{"compound": "•O≡Hf3 center near the interface of a-HfO2 with single-layer WS2", "system": "1.8 Å into the amorphous HfO2 from interface 1, total charge 0, reaction: O-H + H′2 → O-H′ + HH′", "method": "HISS", "remark": "one path at one site in one model; an end point may not be fully relaxed; not checked against measurements", "final-state energy minus the summed energies of the separate neutral passivated site and gas-phase H2 molecule [eV]": 0.13}
{"compound": "CH2CHCCH adsorbed on the TiSi2 (131) facet terminated by silicon and titanium (C54 structure, a axis shortest, c axis longest)", "method": "optB88-vdW//rev-vdW-DF2", "remark": "the same calculation in rev-vdW-DF2 missed its lab check", "adsorption energy (negative values indicate binding) [eV]": -3.43, "formation energy with CH4(g) and H2(g) as reference states [eV]": 3.37}
{"compound": "cubic AlSc", "space_group": "Pm-3m, no. 221", "system": "V_Al–B complex, B coordination: 8 Sc + 6 Al, vacancy E_f included, B ref.: B2H6 with H2 evolved, Al ref.: pure element", "method": "r²SCAN+rVV10 on rescaled r²SCAN geometries", "remark": "not checked against measurements", "solution energy without ZPE correction [eV]": 1.76, "solution energy including r2SCAN zero-point energy [eV]": 1.36}
{"compound": "adsorbed Mn monomer on Ta(110) stretched biaxially by 1.5%", "method": "r²SCAN+rVV10", "remark": "this method missed its lab check on metal adatoms", "adatom binding energy relative to the free atom (negative = bound) [eV]": -3.460}
{"compound": "cubic BN (F-43m) with C on 3.12% of the N sites (2.7×10²¹ cm⁻³)", "system": "periodic array of neutral dopants, at the undoped r2SCAN lattice, site symmetry -43m, no spin-orbit coupling", "method": "LAK on r²SCAN geometries", "remark": "not checked against measurements", "computed bandgap of the undoped material [eV]": 5.528}
{"compound": "Si0.5Ge0.5(100)-(2×1):H (one H per dimer atom)", "system": "etch step (*Ge)(*GeH)(*Si)SiH → the surface without it + SiH2(g) (SiH2 leaving, with its neighbour's H), at the Si that starts bonded to H at 1.49, Si at 2.36, Ge at 2.40 and Ge at 2.45 Å, whose 2.40 Å bond breaks, whose 2.36 Å bond breaks, whose 2.45 Å bond breaks, 1.22 nm² cell", "method": "HSE06-D3(BJ)//r²SCAN+rVV10", "remark": "r2SCAN+rVV10 missed its lab check on barriers; for the first to leave a perfect terrace; one random arrangement of the alloy; other bonds change too; the products lie above the transition state; the saddle covers only part of the step", "overall energy barrier (largest increase from any state to a subsequent one, including desorption) [eV]": 5.88}
{"compound": "amorphous In-Ga-Zn oxide (In:Ga:Zn = 1:3:6)", "system": "Zn atom (bonded to 4 O; 3.20 Å from the defect) at two interstitial H from a split H2 (charge 0; as one H on metal and a hydroxyl; the metals nearest to either H are Zn at 1.7 Å, Zn at 1.8 Å, Ga at 2.3 Å, Zn at 2.5 Å and In at 2.7 Å)", "method": "DFT-r2SCAN", "remark": "such values missed their lab check; a learned potential made the glass; the sign means little, as η is near 1", "⁶⁷Zn C_Q [MHz]": -14.5, "asymmetry parameter η of the electric field gradient tensor": 0.94}
{"compound": "baddeleyite (O2Zr)", "system": "substitutional magnesium impurity at the zirconium site complexed with a substitutional chlorine impurity at the oxygen site, charge 0, spin 1/2, on the O site with 3 Zr at a mean 2.09 Å, about C1 symmetry, nucleus: Zr with 7 O at 2.09 to 2.21 Å and 1 Cl at 3.26 Å, 2.14 Å from the atom with the most spin", "method": "r²SCAN on HSE06 geometries", "remark": "this charge is never the stable one; the isotropic part is numerically unsure by about 3 MHz; the isotropic part lacks core polarization; in a test radical the isotropic part was over 25% off the all-electron value", "isotropic component of the ⁹¹Zr hyperfine tensor [MHz]": 10.3}
{"compound": "cubic CNb", "space_group": "Fm-3m, no. 225", "system": "sodium diffusing by the vacancy mechanism, substitutional on the Nb site, paired with V_Nb", "method": "RPBE on r²SCAN geometries", "remark": "the same calculation in r2SCAN missed its lab check; the ideal crystal is unstable in this method; an upper bound", "activation energy of diffusion at a fixed vacancy concentration [eV]": 4.26}
{"compound": "gas-phase dissociative ionization e⁻ + SnMe2(iPr) → SnMe2⁺ + iPr + 2 e⁻", "method": "CCSD(T)//ωB97X-D3(BJ)", "remark": "not checked against measurements", "E_th (thermochemical, 0 K) [eV]": 9.15}
{"compound": "otherwise H-saturated Si(111) surface", "system": "band of the symmetric Si-H stretch of SiH3 bonded to Si (2 modes per cell) at the reacting site after the step Si2H6(g) → SiH3* + SiH3* (at two neighbouring top atoms (bare Si and bare Si)), simulation cell of 1.2 nm²", "method": "DFT-PBEsol", "remark": "not checked against measurements; the product may have lower forms", "out-of-plane IR intensity per cell [km/mol]": 30}
{"compound": "transition state in the aqueous cleavage of the Si-H bond of SiH(CH3)2-H (a cluster model of hydrogen-rich SiC or SiCO) by HF", "system": "3 further explicit waters, etchant at 1 mol/L, direct path with no adduct; at this point: Si-F forms, Si-H breaks and 4 H transfers", "method": "ωB97M-V/SMD//B3LYP-D4", "Wiberg bond order between the central Si and the leaving H": 0.61, "IAO charge on the central Si atom [e]": 1.15, "net atomic charge of the leaving H from IAO population analysis [e]": -0.33, "Wiberg index for the partially formed Si-F bond": 0.32}
{"compound": "bare Cu(111) surface", "system": "C atom (in C11H10Co2O5; bonded to O and Co, and to Cu of the surface; C-O 1.16 Å, C-Co 1.76 Å, C-surface Cu 2.19 Å; one of 2 alike) of the adsorbed product of the step CCTBA → CO* + C11H10Co2O5* (CCTBA dissociates at its Co-C bond), θ = 1.14 nm⁻²", "method": "r²SCAN+rVV10", "remark": "the product may have lower forms", "height z (z = 0 at the top heavy atom of the adsorbate-free surface) [Å]": 2.3}
{"compound": "a 6-atom Re cluster on Rh(111)", "system": "unreacted with the surface", "method": "DFT-PBEsol", "remark": "the same calculation in r2SCAN+rVV10 missed its lab check", "E_upright/heaped − E_flat [eV]": 0.72}
{"compound": "baddeleyite-type HfO2", "system": "substitutional strontium impurity at the hafnium site complexed with a substitutional barium impurity at the hafnium site, minimum-energy configuration at every charge state", "method": "DFT-HSE06", "remark": "the pair may not be bound; its two charges lie on unlike sites or axes; not checked against measurements", "transition level ε(−2/−4) measured from the VBM [eV]": 2.25, "d(E_T − E_V)/dp, -2/-4 level [meV/GPa]": -21, "∂(E_CBM − ε(-2/-4))/∂P [meV/GPa]": 22}
{"compound": "bare MgO (100) substrate", "system": "C atom (bonded to 3 H and N; one of 8 alike) of intact adsorbed Zr(NMe2)4, θ = 0.71 nm⁻²", "method": "PBEsol ΔSCF on r²SCAN+rVV10 geometries", "remark": "not checked against measurements", "core-electron binding-energy shift, C 1s, relative to C bonded to 3 H and N in Zr(NMe2)4 gas, averaged over 8 such sites [eV]": -0.86}